When the recoil ejection of HfF from the surface of rearranged form of bare monoclinic HfO2(001), then modified (O replaced by 2 F: 11.4 per nm²) (kick along the outward normal to the group HfF as a whole with ligands that it shared with its neighbours, which has 2 Hf-O, 4 Hf-F and 1 F-Hf bonds to the surface and whose Hf lies 1.22 Å below the highest atom, 1.06 nm² cell at 0 K) is calculated with DFT (r2SCAN) (remark: not checked against measurements), the single-point removal energy of neutral HfF with no geometry optimization is 22.33 eV.